Computed values

Q: What does r²SCAN+U give for the HgNi3O4(01-12) surface (P-3m1)?
A: The surface energy per unit area is 0.77 J m-2.

Task: estimate the DFT-r2SCAN result for Ba2Ni3Ir5 (P6/mmm) (remark: the magnetic order is undecided).
Answer: total magnetic moment per atom 0.13 μB/atom

Q: What does r²SCAN+rVV10 give for BeGe2P2 (F222)?
A: The total magnetic moment per atom is 0.00 μB/atom.

Task: estimate the r²SCAN+U result for FeO(OH) (R3m).
Answer: theoretical bandgap 2.59 eV